Task: estimate the r2SCAN result for CoSi$_{2}$(111)/bcc Ta(110) coincidence interface with Si-terminated CoSi$_{2}$, B on a Si site (1 solute per 1.22 nm², 5:8 surface unit cell match, twist angle 24.7°, Ta strain 0.5% and -1.5%) (remark: not checked against measurements; an idealized interface, with no sites tried inside the Ta; the conductor would break within itself first).
Answer: bulk-to-free-surface segregation energy of a substitutional solute, bulk CoSi$_{2}$ to CoSi$_{2}$ fracture surface (negative ⇒ segregation favoured) -0.82 eV

Task: estimate the r2SCAN result for Mn substituted on the Co sublattice at the Si-terminated CoSi$_{2}$(111) ‖ Ta-terminated WC-type TaN(0001) coincidence interface (1 solute per 0.86 nm², 7:12 surface unit cell match, twist angle 10.9°, TaN strain -2.2% and -2.2%) (remark: not checked against measurements; an idealized interface, with no sites tried inside the TaN; the conductor would break within itself first).
Answer: bulk-to-free-surface segregation energy of a substitutional solute, bulk CoSi$_{2}$ to CoSi$_{2}$ fracture surface (negative ⇒ segregation favoured) -0.53 eV

Task: estimate the r2SCAN result for Mn substituting for Co at the coincidence interface of Si-terminated CoSi2(111) with N-terminated wurtzite AlN(000-1) (one solute atom per 1.10 nm², matched at 9:13 surface cells, rotated by 13.9°, AlN strained by 0.7% and 0.7%) (remark: not checked against measurements; an idealized interface, with no sites tried inside the AlN; the conductor would break within itself first).
Answer: bulk-to-free-surface segregation energy of a substitutional solute, bulk CoSi$_{2}$ to CoSi$_{2}$ fracture surface (negative ⇒ segregation favoured) -0.57 eV